r²SCAN with HSE06's shift gives amorphous Si$_{19.8}$B$_{14.4}$Al$_{1.8}$O$_{64}$ (remark: a learned potential made the glass) a calculated Tauc gap of 8.001 eV and a refractive index at 633 nm of 1.465.